Simulation summary

## pristine ($\bar{1}$11) facet of m-HfO$_{2}$, surface Hf atom (bonded to 6 O, and to C of the adsorbate; 1.1 Å below the adsorbate-free surface's top heavy atom) beside intact adsorbed CO, adsorbed at an areal density of 0.76/nm²
r²SCAN ΔSCF on r²SCAN+rVV10 geometries results
remark: its lab check passed, but had no case like this; less sure for a transition metal in a compound
Hf 4f7/2 binding energy shift relative to the substrate peak: 0.26 eV
initial-state contribution to the substrate-referenced hafnium 4f7/2 binding-energy shift: 0.17 eV
Hf 4f7/2 final-state shift vs. the substrate line: 0.09 eV